Crystal & Case & Method & Remark & Result \\
\hline
a 5-layer stack of MoSe2 in AbA BcB CaC BcB AbA stacking & sites lettered from the bottom, anions in capitals & optB86b-vdW & not checked against measurements & average electrostatic potential at the atoms of layer 2 relative to those of layer 1 (layers numbered from the bottom) -42.0 mV; average electrostatic potential at the atoms of layer 3 relative to those of layer 2 (layers numbered from the bottom) -49.7 mV; average electrostatic potential at the atoms of layer 4 relative to those of layer 3 (layers numbered from the bottom) 49.7 mV; average electrostatic potential at the atoms of layer 5 relative to those of layer 4 (layers numbered from the bottom) 42.0 mV \\
a 6-layer stack of BN in Ab Bc Ca Ab Ca Bc stacking & sites lettered from the bottom, anions in capitals & rev-vdW-DF2 & not checked against measurements & average electrostatic potential at the atoms of layer 2 relative to those of layer 1 (layers numbered from the bottom) 163.0 mV; average electrostatic potential at the atoms of layer 3 relative to those of layer 2 (layers numbered from the bottom) 143.3 mV; average electrostatic potential at the atoms of layer 4 relative to those of layer 3 (layers numbered from the bottom) 136.0 mV; average electrostatic potential at the atoms of layer 5 relative to those of layer 4 (layers numbered from the bottom) -137.3 mV; average electrostatic potential at the atoms of layer 6 relative to those of layer 5 (layers numbered from the bottom) -163.1 mV \\
AbA–BcB–AbA–CaC–BcB–CaC-stacked 6-layer MoS2 slab & sites labeled bottom to top, uppercase for anions and lowercase for cations & HSE06 on r2SCAN+rVV10 geometries & not checked against measurements & average electrostatic potential at the atoms of layer 2 relative to those of layer 1 (layers numbered from the bottom) -42.2 mV; average electrostatic potential at the atoms of layer 3 relative to those of layer 2 (layers numbered from the bottom) 50.8 mV; average electrostatic potential at the atoms of layer 4 relative to those of layer 3 (layers numbered from the bottom) 51.8 mV; average electrostatic potential at the atoms of layer 5 relative to those of layer 4 (layers numbered from the bottom) 50.6 mV; average electrostatic potential at the atoms of layer 6 relative to those of layer 5 (layers numbered from the bottom) -56.0 mV \\